Calculations on Fm-3m TaN(100) on I4/mmm SnF4(001) with r2SCAN+rVV10 yield a shortest distance across of 1.92 Å and an interface dipole of -3.75 eV.